First-principles data

Formula & System & Functional & Remark & Result \\
\hline
Ru(0001) with adsorbed cyclo-C(CHCH$_{2}$)CHCHCHCH & - & optB88-vdW//rev-vdW-DF2 & the same calculation in rev-vdW-DF2 missed its lab check & formation energy relative to CH$_{4}$(g) and H$_{2}$(g) 4.94 eV \\
adsorbed CH$_{3}$NCH on Mo(111) & - & rev-vdW-DF2 & this method missed its lab check & formation energy relative to CH$_{4}$(g), NH$_{3}$(g) and H$_{2}$(g) 1.23 eV \\
low-density amorphous InGaZnO$_{4}$ (4.75 g/cm³) with one O atom replaced by N & at an O site originally bonded to Zn at 1.95 Å, Zn at 2.00 Å, Zn at 2.05 Å, In at 2.06 Å, Fermi level at the conduction band minimum, against ½N2 and ½O2 & r2SCAN & a learned potential made the glass; not checked against measurements, and a related check on crystals missed; a single hole may be bound too weakly; one site in one model & formation energy in charge state 0 4.73 eV \\